Simulation summary

Q: What does PET-MAD-S 1.6+D3(BJ) (machine-learned potential) give for SnTeSe4 in C2/m?
A: The bulk modulus K is 31 GPa.

Q: What does HSE06+D3 give for hcp argon in P63/mmc?
A: The bulk modulus K is 3 GPa.
In the lab, Ar (fcc, Fm-3m) shows a bulk modulus of 2.7 GPa (low temperature).

Task: estimate the PET-OMat-S (machine-learned potential) result for Mo6AlSi in P4/mmm (on the lattice of Fe6AlSi).
Answer: bulk modulus K 576 GPa

Q: What does SevenNet-l3i5 (machine-learned potential) give for B6P2AsSb3 in P3m1?
A: The bulk modulus K is 121 GPa.

Task: estimate the r²SCAN result for La2CoPtGa4Al8 in I4/mmm.
Answer: bulk modulus K 99 GPa

Q: What does GGA-PBEsol give for ZrK2PoO6 in Fm-3m?
A: The bulk modulus K is 143 GPa.

Q: What does MACE-MPA-0 (machine-learned potential) give for Cu2Ag2Co3 in C2/m?
A: The bulk modulus K is 120 GPa.

Q: What does GGA-PBEsol give for NbSn3N in Pm-3m?
A: The bulk modulus K is 108 GPa.

Q: What does SevenNet-0+D3(BJ) (machine-learned potential) give for Mg2Zn3Se5 in Imm2?
A: The bulk modulus K is 57 GPa.

Q: What does PET-OMat-S (machine-learned potential) give for HfPSe in Immm?
A: The bulk modulus K is 105 GPa.

Task: estimate the PET-OMat-S (machine-learned potential) result for MgCdIn4Se8 in R3m.
Answer: bulk modulus K 49 GPa

Q: What does PET-OMat-S (machine-learned potential) give for CrIrLu2O8 in Cmmm?
A: The bulk modulus K is 151 GPa.

Q: What does PET-MAD-S 1.6 (machine-learned potential) give for Sn2Pd6Sc in P-62m?
A: The bulk modulus K is 123 GPa.

Task: estimate the PET-OMat-S (machine-learned potential) result for MnCs3Cl5 in I4/mcm.
Answer: bulk modulus K 11 GPa

Q: What does MACE-MPA-0 (machine-learned potential) give for Co7Sn3 in C2/m?
A: The bulk modulus K is 162 GPa.

Task: estimate the vdW-DF2 result for PtZr3S6Se2 in R-3m.
Answer: bulk modulus K 39 GPa